DFT results

r2SCAN+D3(BJ)-ATM predicts that NaLi4NBr2 in R-3m has an average electron effective mass of 0.34 m₀.
HSEsol gives Ni at the Ag position (Ni(Ag)) in L12 Ag3In (Ni doping level: 4.17%) (remark: doubtful) a mean density of states in a window of roughly ±0.4 eV centred on E_F of 0.275 states/eV per atom.